First-principles data

Pt2Ba3 in P-3m1 | DFT (r2SCAN) | states at the Fermi level 0.60 per eV per atom
PuScKCl6 in P-31c | r2SCAN+rVV10 | energy of formation -2.4 eV/atom
C12H12NaO12Sm in C2221 | r2SCAN+rVV10 (remark: 4f levels left out) | gap slope with pressure -108 meV/GPa | calculated gap slope with log volume 3.63 eV | calculated least direct gap slope with log volume 3.63 eV | hydrostatic bulk modulus 33.7 GPa
PdMo5Nb6 in Immm | DFT (r2SCAN) | absorption of a small sphere in water (400 to 700 nm) 11 μm²/μm³ | absorption of a small sphere in water (700 to 1350 nm) 2.8 μm²/μm³